formula, symmetry, system, theory, result
ordered Ge0.25Si0.75O2, "C2/m, No. 12", +2% biaxial strain in the (100) plane, DFT-PBEsol, me* 0.41 m0
MgCdZn2S4, P3m1, +1.5% biaxial strain in the (0001) plane, mBJ, directionally averaged hole effective mass (harmonic mean) 0.795 m0